Simulation summary

Al at the (11-21)[1-100] symmetric tilt grain boundary in hcp Ru, boundary loaded with 1.19 solute atoms per nm² by DFT (r2SCAN) (remark: this method missed its lab check) → solute segregation energy from its most stable site in bulk Ru to the most favourable segregation site (negative for exothermic segregation) -0.57 eV